Simulation summary

According to r2SCAN+SOC, La2CuSi (Pmmm) (remark: doubtful) has a mean carrier speed at the Fermi energy of 3.581 10⁵ m/s.
At the WC level, CuAg<sub>3</sub> (Pm-3m, No. 221) (on the lattice of PdAg3) (remark: doubtful) shows a mean carrier speed at the Fermi energy of 10.06 10⁵ m/s.
According to HSE, InAlZn<sub>2</sub> (P4/mmm, No. 123) (remark: doubtful) has a mean carrier speed at the Fermi energy of 12.09 10⁵ m/s.
According to r2SCAN-L, AuInAg<sub>2</sub> (P4mm, No. 99) (remark: doubtful) has a mean carrier speed at the Fermi energy of 10.79 10⁵ m/s.